crystal, functional, closest Mo separation at the diffusion saddle point (lowest-barrier hop) [angstrom], "perpendicular height at the transition state for the most favourable hop, referenced to the clean surface's highest atom [angstrom]", QTAIM (Bader) charge at the saddle point of the lowest-barrier hop [e], unsigned Hirshfeld spin moment of the adatom in the transition state for the easiest hop [μ_B]
one Ir adatom on strained Mo(110) (εxx = εyy = +1.5%), r²SCAN+rVV10, 2.37, 1.81, -0.85, 0.00